Computed values

crystal; symmetry; functional; inverse range of the screening [Å⁻¹]
Ga2AlAsSe3; P1; a fit to the RPA's screening (on r²SCAN's bands); 1.19
ordered GaAs0.875P0.125; F-43m; a fit to the RPA's screening (on r²SCAN's bands); 1.21
SrCaSn; Pnma; a fit to the RPA's screening (on r²SCAN's bands); 1.11
Cu2HgSiTe2Se2; P1; a fit to the RPA's screening (on r²SCAN's bands); 1.20